Simulation summary

Ba2CrO4 in Pnma, no. 62 was studied in HSE06 hybrid DFT, where its calculated electronic band gap equals 3.27 eV.